According to r²SCAN, substitutional manganese on the ruthenium site in rutile RuO2 (1 out of 8) (remark: doubtful: the cells may be in different spin or electronic states, so their differences needn't come from the stated change) has a length of lattice vector a of 4.497 angstrom, a length of lattice vector c of 3.072 angstrom and a ΔV/V (per-atom volumes) of -0.355 %. At the r²SCAN+rVV10 level, Ti6GeSi2 [#157] shows a DOS near E_F (about ±0.4 eV) of 0.616 states/eV per atom. At the r²SCAN level, S substituting for Sb (8-fold site) in BaSnZnSb2 [Cc] (1 in 12) (remark: doubtful) shows a DOS near E_F (about ±0.4 eV) of 0.185 states/eV per atom. At the MACE-MPA-0+D3(BJ) (machine-learned potential) level, LaYTa2O8 [#5] shows a heat of formation of -3.47 eV/atom. According to HSE06+D3(BJ), TaW3S4Se4 [#44] has a DOS near E_F (about ±0.4 eV) of 0.216 states/eV per atom. At the r²SCAN level, Ag25Ge2 [#71] (closely spaced dopants) shows a minimum Ge–Ge separation of 2.988 angstrom. At the r²SCAN+rVV10 level, neutral copper at an interstitial site in Ag2MnGeS4 [#82] (32-atom supercell) (remark: doubtful) shows a M_tot per cell of 0.333 Bohr magnetons and a highest spin magnetic moment among all atomic sites of 4.234 Bohr magnetons. At the PET-MAD-S 1.6 (machine-learned potential) level, LiSrZnF6 [#149] (remark: without LO-TO splitting) shows a maximum zone-center phonon frequency (no LO-TO splitting) of 466 1/cm. According to LDA, YSeF (11-20) [#194] (9.9-Å-thick slab) (remark: doubtful: it includes the strain energy of another functional's geometry) has a surface formation energy of 1.03 J/m^2. At the MACE-MPA-0 (machine-learned potential) level, Hf5Te4 (101) [#87] (7.0-Å-thick slab) shows a surface formation energy of 1.01 J/m^2. According to EAM (force field), Ta3Mo5 (100) [#139] (4.5-Å-thick slab) has a surface formation energy of 2.16 J/m^2. At the r²SCAN+SOC level, MgLaSn (100) [#129] (9.2-Å-thick slab) shows a work function Φ of 3.41 eV. According to TM, a sheet of CoTeI [#12] (thickness of 2 layers) has a VBM depth below vacuum of 4.87 eV. At the GGA-PBEsol level, a neutral iron vacancy in TiFeCoGa [#216] (supercell size: 32 atoms, reference: pure elements) shows a ΔE_f of 0.97 eV. According to HSE06, NbRhNi (010) [#38] (7.2-Å-thick slab) has a DOS near E_F (about ±0.2 eV) of 0.651 states/eV per atom. According to HSE06, a (101) film of Nb5Ga3 (about 11 Å thick, with Ta for the outermost Nb) has a work function Φ of 4.17 eV. At the MS-B86bl level, the (10-10) surface of NbW2 [P-3m1] (7.8 Å film) shows a work function Φ of 3.79 eV. At the GGA-PBEsol level, CuCrS2 [R3m] shows a heat of formation of -0.55 eV/atom. At the WC level, neutral antisite phosphorus on the selenium sublattice (site 4 of 4) in KTiPSe5 [#2] (32-atom supercell) shows a M_tot per cell of 1 Bohr magnetons and a highest spin magnetic moment among all atomic sites of 0.520 Bohr magnetons. According to LDA, TaMo6 [#166] has a DOS near E_F (about ±0.2 eV) of 0.516 states/eV per atom. At the rev-vdW-DF2 level, substitutional germanium on the indium site in Hf3Zr3In [#176] (1 out of 4) shows a DOS near E_F (about ±0.4 eV) of 0.992 states/eV per atom. According to GGA-PBEsol, a (10-10) film of LaNi2Ga (about 11 Å thick, orientation given in the ordered crystal's axes, with lutetium in place of the outermost lanthanum) has a mean nearest-neighbor separation of 2.484 angstrom, a thickness between the outermost atoms of 9.242 angstrom and a nearest-neighbor distance between a substituted site and the rest of the film of 2.667 angstrom. At the HSE06 level, a neutral aluminum self-interstitial in Ga5AlSb6 [#6] (supercell size: 24 atoms, reference: pure elements) (remark: doubtful: it includes the strain energy of another functional's geometry) shows a ΔE_f of 2.15 eV. At the r²SCAN level, Ti2Ni2Al (100) [#127] (13.4-Å-thick slab) shows a surface formation energy of 2.53 J/m^2. According to r²SCAN, Sr3Hf3HO8 [#79] (two solute atoms far from each other) has a minimum H–H separation of 5.787 angstrom. At the r²SCAN level, a neutral Zn vacancy in MgCdZnSe3 [Cm] (36-atom cell, from the pure elements) shows a ΔE_f of 4.11 eV. At the r²SCAN level, PdAuIn2 (10-10) [#164] (3.6-Å-thick slab) (remark: doubtful) shows a work function Φ of 4.10 eV. According to r²SCAN+rVV10, NbMoS4 [#8] has a DOS near E_F (about ±0.2 eV) of 0.461 states/eV per atom. At the GGA-PBEsol level, Ag2Cd4Tl2S7Cl [#8] (two solute atoms far from each other) (remark: doubtful) shows a defect pairing energy (negative when pairing is favourable) of -0.166 eV. According to vdW-DF-cx, a neutral Ag vacancy in AgCu2Al4 [R-3m] (28-atom cell, from the pure elements) (remark: doubtful: it includes the strain energy of another functional's geometry) has a ΔE_f of 1.04 eV. According to r²SCAN+SOC, substitutional nitrogen on the sulfur site (next to 3 Mo) in TiMo3S2Se6 [#8] (1 out of 4) has a DOS near E_F (about ±0.4 eV) of 0.328 states/eV per atom. According to r²SCAN+SOC, the (110) surface of Hg2STe [I-42d] (6.6 Å film) (remark: doubtful: it includes the strain energy of another functional's geometry) has a surface formation energy of 0.21 J/m^2.